With r2SCAN, we obtain for Mg3BN3 (P4/mmm) (+1% uniaxial strain along [001]) a lowest ω_opt(Γ) (< 0 if imaginary) of 153.0 cm-1.
With PET-OMat-S (machine-learned potential), we obtain for Ga2AlAsSb2 (I-4m2) (under uniaxial strain of -3% in the [110] direction) a lowest ω_opt(Γ) (< 0 if imaginary) of 32.29 cm-1.